Calculations on Li3Ca in Pm-3m with PET-OMAD-S (machine-learned potential) (remark: doubtful: the cell and its end members may not have kept one structure) yield an enthalpy of mixing ΔH_mix with respect to pure Fm-3m calcium and Fm-3m lithium of 56.90 meV/atom.